Computed values

Within HSE06 ΔSCF, a Si atom (bonded to 3 Si at 2.37 to 2.43 Å; 3.6 Å from the defect's centre; 9.3 Å into the Si from the other interface) at a Si vacancy (charge -2; 9.3 Å into the Si from the interface) in a stack of Si3N4 on Si(001) (remark: atoms' shifts narrowly missed their lab check; one small model of the interface; the frozen core made Si's shifts 12% too large in test molecules; not converged with the cell's size) is found to have a binding-energy shift of the Si 2p photoemission line from its mean position in the defect-free Si interior of -1.07 eV. Within DFT-HSE06, a Zr atom (bonded to 6 O at 2.05 to 2.60 Å; 2.1 Å from the defect's centre; 1.6 Å into the amorphous ZrO2 from the interface) at an O vacancy (charge 0; 1.8 Å into the amorphous ZrO2 from the interface) in a stack of a-ZrO2 on a-Al2O3 (remark: one small model of the interface) is found to have a net charge on Zr from ground-state IAO population analysis of 1.32 e. Within r2SCAN+rVV10, a silicon dangling bond with two O back-bonds and one Si back-bond near the SiO2/Si(110) interface (1.4 Å into the amorphous SiO2 from interface 1, total charge 0, reaction: among the atoms of Si• + H2S, a step that breaks S-H and forms Si-H) (remark: one path at one site in one model; a more direct path may be much lower; not checked against measurements) is found to have a TS energy referenced to the separated reactants, neutral dangling bond and gas-phase H2S of 0.43 eV. Ru-site Ge in Al3Ru2 in I4/mmm, tetragonal was studied in DFT-r2SCAN (remark: not checked against measurements), where its defect formation energy of dissolved Ge, chemical potentials fixed by bulk Ge and bulk Ru equals 2.49 eV. gaseous HfCp2H2 (name: bis(cyclopentadienyl)dihydridohafnium) was studied in G0W0@ωB97X-D3(BJ)//ωB97X-D3(BJ) (remark: not checked against measurements), where its binding energy of occupied level 1, counted from the highest, with levels of like energy grouped equals 9.0 eV, its binding energy of occupied level 2, counted from the highest, with levels of like energy grouped equals 9.0 eV, its binding energy of occupied level 3, counted from the highest, with levels of like energy grouped equals 9.4 eV, its binding energy of occupied level 4, counted from the highest, with levels of like energy grouped equals 9.4 eV, its binding energy of occupied level 5, counted from the highest, with levels of like energy grouped equals 9.5 eV and its binding energy of occupied level 6, counted from the highest, with levels of like energy grouped equals 9.7 eV. An O atom (bonded to 3 In; 2.55 Å from the defect) at an O vacancy holding one H (charge -1; as H on metal; the missing O was bonded to 1 In and 2 Ga; nearest metals Ga at 1.6 Å, Ga at 1.6 Å, In at 2.3 Å, In at 3.4 Å and Ga at 3.6 Å) in non-crystalline In-Ga oxide of metal composition In:Ga = 1:1 was studied in HSE06 on r2SCAN geometries (remark: such values missed their lab check; a learned potential made the glass; metals trap two of the electrons, and in HSE06 such forms are almost never as stable as charge +1), where its ¹⁷O C_Q equals 3.76 MHz. Al-site Mn in sapphire (alumina) (charge +1, spin 3/2, about C3 symmetry, nucleus: Al with 6 O at 1.85 to 1.97 Å, 3.49 Å from the atom with the most spin, mean of 3 alike) was studied in DD-PBE0 on HSE06 geometries, where its spin-up minus spin-down electron count in the atom's Voronoi cell equals 0.001 electrons. CuO(cod)* → CuO* + cod* on the Cu(111) surface (cod: 1,5-cyclooctadiene) was studied in harmonic transition-state theory on r2SCAN+rVV10//rev-vdW-DF2 (remark: the same calculation in rev-vdW-DF2 missed its lab check on barriers; the saddle has no imaginary mode on a rigid slab), where its log10 k_f(200 °C) in s⁻¹ equals 0.6, its log10 k_f(300 °C) in s⁻¹ equals 2.8, its log10 k_f(400 °C) in s⁻¹ equals 4.4 and its log10 of the backward rate constant in site⁻¹ s⁻¹ at 300 °C and unit coverages equals 12.3. A Co atom (in C2CoNO3; bonded to N and 2 C, and to N of the surface) of the adsorbed product of the step Co(CO)3(NO) → Co(CO)2(NO)* + CO on β-Si3N4(0001) (6.0 NH2/nm², 6.0 NH/nm²) (0.67 nm⁻² coverage) was studied in HSE06 ΔSCF on r2SCAN+rVV10 geometries (remark: not checked against measurements; the product may have lower forms; less sure, as electrons probably drifted into a level that the hole pulls down; less sure for a transition metal in a compound), where its E_B(Co 2p3/2) − E_B(Co 2p3/2 of gaseous Co(CO)3(NO), site bonded to N and 3 C) equals -2.99 eV. Within DFT-HSE06, Zr-site Ga adjacent to Zr-site La in monoclinic zirconia (lowest formation energy configuration for each q) (remark: not checked against measurements) is found to have a formation enthalpy change ΔH_f of the defect (q = -2, E_F = E_VBM) at -1.5% hydrostatic volumetric strain of 219 meV, a formation enthalpy change ΔH_f of the defect (q = -2, E_F = E_VBM) at +1.5% hydrostatic volumetric strain of -195 meV, a ΔE_form (-2% biaxial strain, (001) plane, q = -2, E_F at VBM) of 375 meV, a ΔE_form (+2% biaxial strain, (001) plane, q = -2, E_F at VBM) of -340 meV, a strain-induced shift in formation energy for charge state q = -2 with E_F at the valence band maximum, uniaxial stress along [100], ε = -1% of 132 meV and a strain-induced shift in formation energy for charge state q = -2 with E_F at the valence band maximum, uniaxial stress along [100], ε = +1% of -134 meV. Within DFT-HSE06, Si-site Ga adjacent to Si-site Ga in 4H-silicon carbide in P63mc, hexagonal (lowest formation energy configuration for each q) (remark: the pair may not be bound; not checked against measurements) is found to have a min eig(P_ij), elastic dipole tensor, q = -2, E_F − E_VBM = 0 (positive for expansion) of 10.7 eV, an elastic dipole P_mid (intermediate eigenvalue, positive for outward expansion of the crystal), charge -2, E_F = VBM of 11.4 eV and a most positive principal value of the elastic dipole tensor for charge state -2, Fermi level pinned at the VBM (positive for an expansive defect) of 19.2 eV. Within DD-PBE0 on HSE06 geometries, Zr-site La adjacent to Hf-site Ti in ordered Hf0.5Zr0.5O2 in Pc, monoclinic (polar orthorhombic phase, Hf and Zr in alternate (001) planes, charge -2, spin 1/2, about C1 symmetry, nucleus: Hf with 7 O at 2.05 to 2.27 Å, 3.56 Å from the atom with the most spin) (remark: hardly checked against measurements for such a metal; the isotropic part lacks core polarization) is found to have an isotropic hyperfine coupling constant of ¹⁷⁷Hf of 5.83 MHz and a dipolar ¹⁷⁷Hf hyperfine coupling constant T (A∥ = a_iso + 2T) of 0.36 MHz. Au/Ta(110), single adatom at a close-packed step was studied in transition-state theory on r2SCAN+rVV10 with PBEsol's prefactor (remark: this method missed its lab check on barriers; the program warned about an electronic state; the slab's magnetism may be an artefact), where its jump rate per path over the step edge to the lower terrace at 25 °C equals 20000 s⁻¹, its jump rate per path over the step edge to the lower terrace at 100 °C equals 680000 s⁻¹, its jump rate per path over the step edge to the lower terrace at 250 °C equals 3.8e+07 s⁻¹ and its jump rate per path over the step edge to the lower terrace at 400 °C equals 3.6e+08 s⁻¹. (111) cleavage through a layer of substitutional Ca on Rh sites in rhodium in Fm-3m, cubic (Γ_Ca = 4.0 nm⁻² (1 per 4 primitive 2D cells), cell charge q = 0, cleaved between atomic planes spaced by 2.19 Å) was studied in DFT-r2SCAN (remark: r2SCAN probably overstates the clean faces' magnetism), where its rigid decohesion energy at an opening of 2.2 Å equals 3.729 J/m^2 and its rigid separation energy in the large-separation limit equals 4.077 J/m^2. The reaction 1/2 O2(g) → O(surface) on initially bare Ag(111), after adsorbing 4.6 O per nm² (0.86 nm² cell) was studied in r2SCAN+rVV10 (remark: this method missed its lab check; a rebuilt layer, which a real surface needn't reach), where its mean reaction energy between zero coverage and this coverage equals -0.59 eV and its interval-averaged reaction energy (coverage from 3.5/nm² to the current coverage) equals -0.54 eV. A free-standing 0.99 nm diameter [100] nanowire of TaN in Fm-3m (32 atoms per repeat, as Ta16N16) was studied in DFT-r2SCAN (remark: magnetic here, unlike the bulk, perhaps spuriously; functionals differ widely on its moments), where its largest local magnetic moment on any atom equals 0.14 Bohr magnetons, its algebraically smallest magnetic moment on any atom (largest moment defined as positive) equals -0.03 Bohr magnetons and its sum of local magnetic moments per 32-atom cell equals 1.59 Bohr magnetons. Within PW6B95-D3(BJ)//ωB97X-D3(BJ), the gas-phase conversion of TaBr4I to TaBr3I2 via protonolysis by HI with release of HBr (remark: the same calculation in ωB97M-V missed its lab check on activation energies) is found to have a ΔH‡ (298 K, singlet path, vs. separated reactants) of 12.2 kJ mol⁻¹. an isolated system of one neutral lutetium atom and one neutral rhenium atom (most stable electronic state found, E = 0 for the dissociated atoms) was studied in scalar-relativistic PBE0 (remark: not checked against measurements; lacks spin-orbit coupling, which matters here), where its interaction energy at a separation of 1.8 Å equals 2.777 eV, its interaction energy at a separation of 2 Å equals -0.392 eV and its interaction energy at a separation of 2.2 Å equals -1.573 eV. Within harmonic transition-state theory on optB88-vdW//rev-vdW-DF2, the dissociation of adsorbed CH2 into adsorbed CH and H on Al(CH3)-precovered Al/Rh-terminated RhAl(110) (5.9 Al(CH3)/nm²) (surface cell area 1.01 nm²) (remark: the same calculation in rev-vdW-DF2 missed its lab check on clean surfaces' barriers; the surface itself rearranges; only an estimate, as no saddle converged) is found to have a log10 k_f(200 °C) in s⁻¹ of -0.9, a log10 k_f(300 °C) in s⁻¹ of 1.5 and a log10 k_f(400 °C) in s⁻¹ of 3.2. the reaction TiCp2* → Ti(Cp)* + (Cp)* on Si-terminated TiSi(210) (axes b < c < a) was studied in rev-vdW-DF2 (remark: DFT didn't follow the whole path), where its transition-state Ti–C bond length for the bond being broken equals 2.36 Å, its imaginary frequency of the transition state (magnitude, rigid slab) equals 77 1/cm, its Bader charge on the adsorbate in the transition state (net) equals 0.25 e and its zero-point energy correction to the forward activation energy equals -0.02 eV. Within ωB97M-V/SMD//B3LYP-D4, the aqueous cleavage of the Hf-O bond of Hf(OH)3-OTi(OH)3 (a cluster model of doped or mixed HfO2) by F⁻ (3 added explicit waters, c(etchant) = 1 mol/L, via initial addition of the new group to the metal) (remark: this method missed its lab check; the metal has fewer neighbors than in many solids, so may react far more easily than its film; the metal may hold too few waters; ωB97M-V's barriers on metals are below measured ones; forms with a further bridge, which can be much lower, were left out) is found to have a ΔΔG‡_solv (continuum model, 25 °C) of -5.2 kJ mol⁻¹, a zero-point correction to the Gibbs free energy barrier at 25 °C of 0.9 kJ mol⁻¹, a thermal enthalpy correction to ΔG‡ (excluding ZPE) at 25 °C of -2.9 kJ mol⁻¹ and an entropy term (-TΔS) of the free energy barrier at 25 °C of 5.8 kJ mol⁻¹. Within HSE06 ΔSCF on r2SCAN+rVV10 geometries, a Si atom (bonded to 3 Cl and Si) of intact adsorbed Si2Cl6 on bare m-HfO2(001) surface (0.95 nm⁻² coverage) (remark: not checked against measurements; the surface is metastable, as it has a lower form; at best metastable, as a reacted form is lower) is found to have a Si 2p3/2 core-electron binding energy shift (ΔCEBE) relative to Si bound to 3 Cl and Si in an isolated Si2Cl6 molecule of -1.70 eV. The band of the symmetric Si-H stretch of SiH2 bonded to Cl and O (one mode per cell) at the reacting site after the step O-SiMe3* + SiH2Cl2 → O-SiH2Cl* + SiMe3Cl (earlier: SiMe3(NMe2) binds at O-H and loses NMe2 as HNMe2) on Q³ α-cristobalite SiO2(101) surface (4.9 SiOH nm⁻²) (cell area 1.6 nm²) was studied in DFT-PBEsol (remark: not checked against measurements; the product may have lower forms), where its out-of-plane IR intensity per cell equals 12 km/mol. Within DFT-r2SCAN, an O atom (bonded to 2 In and 2 Zn; 2.54 Å from the defect) at an O vacancy (charge 0; the missing O was bonded to 3 In and 1 Zn; nearest metals In at 1.9 Å, Zn at 2.3 Å, In at 2.4 Å, In at 2.5 Å and Zn at 2.8 Å) in amorphous In-Ga-Zn oxide (In:Ga:Zn = 2:1:3) (remark: not checked against measurements; a learned potential made the glass; it may ionize in a larger cell; with the core hole its sign may differ) is found to have an O 1s XPS binding energy shift (initial-state approximation) referenced to the mean of all O sites in the defect-free film of 0.33 eV and an initial-state O 1s core-level shift (CLS) from the same atom's binding energy in the pristine structure of 0.31 eV. Within r2SCAN+rVV10//rev-vdW-DF2, conversion of adsorbed Mo((CH3)3CN)2(N(CH3)2)2 into Mo((CH3)3CN)2(CH3NCH2)(N(CH3)2) and an H atom, both adsorbed, on molybdenum (110) precovered by 14.3 Al atoms per square nanometre (surface cell area 1.75 nm²) (remark: the same calculation in rev-vdW-DF2 missed its lab check on clean surfaces' barriers) is found to have a barrier height from the adsorbed reactant to the transition state of 1.11 eV, an E_TS relative to the gas-phase reactant of -1.45 eV and a ΔE_TS relative to the clean surface (gas-phase reference for both) of 3.38 eV. Within DFT-HSE06, Al-site C in luzonite-type Ga0.75Al0.25As (atomically ordered alloy) is found to have a r_min(C–As), charge state q = +1 of 2.10 Å, an off-center distance of the C dopant, charge state +1 of 0.02 Å, a r_min(C–As), charge state q = 0 of 2.14 Å, an off-center distance of the C dopant, charge state 0 of 0.01 Å, a r_min(C–As), charge state q = -1 of 1.98 Å and an off-center distance of the C dopant, charge state -1 of 1.05 Å. An ordered alloy with B on 1 of 8 Ga sites in GaAs in F-43m (neutral Ga7BAs8 cell of symmetry F-43m, in tension along [111], other stresses relaxed) was studied in DFT-r2SCAN (remark: the structure may change to another form before the highest stress), where its ε_trans along [1-10] at ε_axial = +10% equals -1.2 %, its ε_trans along [1-10] at ε_axial = +12.5% equals -1.4 %, its ε_trans along [1-10] at ε_axial = +13.8% equals -1.4 %, its ε_trans along [1-10] at ε_axial = +15% equals -1.5 %, its ε_trans along [1-10] at ε_axial = +17.5% equals -1.5 % and its ε_trans along [1-10] at ε_axial = +20% equals -1.5 %. gas-phase ligand exchange between HfH2F2 and SiH4 to form HfH3F and SiH3F was studied in ωB97X-D3(BJ), where its entropy of reaction at 298 K and 1 bar equals 7.6 J/(mol K) and its zero-point energy difference (products minus reactants) equals -0.9 kJ mol⁻¹. Within r2SCAN on HSE06 geometries, Ca on Ga's site in wurtzite GaN in P63mc (charge +1, spin 1, about Cs symmetry, nucleus: Ca with 4 N at 2.19 to 2.26 Å, part of the defect, 2.26 Å from the atom with the most spin) (remark: the sign means little, as η is near 1) is found to have an eQV_zz/h for ⁴³Ca of -2.51 MHz. Within r2SCAN+rVV10 with HSE06 band edges, Sb-site Pt in BiSbTe3 in P2/m, monoclinic (ordered alloy, chemical potentials referenced to the elemental phases) (remark: an unsure finite-size correction; not checked against measurements) is found to have a formation energy with the Fermi level at midgap of 0.40 eV and an energetically most favorable charge state, Fermi level halfway between VBM and CBM of 1 e. a free-standing α-PbO2-type (Pbcn) TiO2(001) slab with 6 cation layers (2×1 slab supercell, top and bottom each binding 2 HF per 50 Å² cell, (hkl) in the 4.5 × 5.5 × 4.9 Å setting) was studied in r2SCAN+rVV10 (remark: not checked against measurements), where its expansion (+) or contraction (−) of the 1–2 cation layer spacing relative to bulk (numbering starts at the outermost layer, both faces averaged) equals 0.2 %, its expansion (+) or contraction (−) of the 2–3 cation layer spacing relative to bulk (numbering starts at the outermost layer, both faces averaged) equals 0.9 % and its expansion (+) or contraction (−) of the 3–4 cation layer spacing relative to bulk (numbering starts at the outermost layer, both faces averaged) equals -0.7 %. B-site C adjacent to N-site C in boron nitride in F-43m, cubic (charge state 0) was studied in DFT-r2SCAN (remark: such values missed their lab check, which had only other elements), where its initial-state chemical shift of the B 1s binding energy with respect to the defect-free host, averaged over 3 atoms located 2.0 Å from the center of the defect equals -1.03 eV, its initial-state chemical shift of the B 1s binding energy with respect to the defect-free host, averaged over 6 atoms located 2.7 Å from the center of the defect equals 0.16 eV and its initial-state chemical shift of the B 1s binding energy with respect to the defect-free host, averaged over 2 atoms located 3.2 Å from the center of the defect equals 0.18 eV.